Calculated properties

Ti2NbC2N (I4mm), (110) surface, 13.0 Å film
functional: r2SCAN
surface energy: 1.53 J/m2

Sc3ZnN (R-3c), (10-10) facet, 3.5 Å film
functional: PBEsol
surface energy: 1.67 J/m2

WMoGeSi3 (Cmcm), (010) surface, 7.9 Å film
functional: r2SCAN
surface energy: 2.17 J/m2

Pt2Ni3Al5 (P4/mmm), (101) surface, 11.6 Å film
functional: HSE06
remark: doubtful: it includes the strain energy of another functional's geometry
surface energy: 2.15 J/m2

NaRhS2 (P-3m1), (11-20) facet, 3.6 Å film
functional: MACE-MPA-0 (machine-learned potential)
surface energy: 0.62 J/m2

marrite (AgPbAsS3), (001) facet, 7.2 Å film
functional: vdW-DF-C09
remark: doubtful: it includes the strain energy of another functional's geometry
surface energy: 0.49 J/m2

FePt2Ni (I-4m2), (100) facet, 5.6 Å film
functional: LDA
remark: doubtful: it includes the strain energy of another functional's geometry
surface energy: 2.56 J/m2

K2VBr6 (Fm-3m), (111) surface, 5.9 Å film
functional: r2SCAN+D3(BJ)-ATM
surface energy: 0.13 J/m2

Zr3Pd5 (P4/mmm), (110) facet, 12.2 Å film
functional: PBEsol
surface energy: 1.62 J/m2

Ti5Ru (P63/mmc), (10-10) facet, 14.1 Å film
functional: HSE06
remark: doubtful: it includes the strain energy of another functional's geometry
surface energy: 1.73 J/m2

CuSiAsS (R3m), (11-20) facet, 7.5 Å film
functional: HSE06
remark: doubtful: it includes the strain energy of another functional's geometry
surface energy: 0.59 J/m2

Ti4SnN2O (P-6m2), (11-20) facet, 7.6 Å film
functional: LDA
remark: doubtful: it includes the strain energy of another functional's geometry
surface energy: 2.20 J/m2

ScHfRhCo (F-43m), (110) facet, 6.7 Å film
functional: MACE-MPA-0 (machine-learned potential)
surface energy: 1.59 J/m2

InGaP2 (P3m1), (11-20) facet, 8.0 Å film
functional: r2SCAN
surface energy: 0.64 J/m2

Ru2CoCuAl4 (P4mm), (110) facet, 6.3 Å film
functional: HISS
remark: doubtful: it includes the strain energy of another functional's geometry
surface energy: 2.05 J/m2

Zn2ZrF8 (C2/m), (001) facet, 12.8 Å film
functional: r2SCAN
surface energy: 0.18 J/m2